Task: estimate the r2SCAN shifted to the HSE06 gap + spin-orbit coupling result for BaBi3Na3Sr2 (Amm2).
Answer: refractive index at 589 nm (along a) 3.44, refractive index at 589 nm (along b) 3.80 and refractive index at 589 nm (along c) 3.83